Simulation summary

PbLaAgSeTe2 (space group Cmcm) was studied in HISS+SOC, where its mean atomic volume equals 30.1 Å³ per atom.

HgZnS2 (space group Pmn21) was studied in r²SCAN, where its mean atomic volume equals 22.5 Å³ per atom.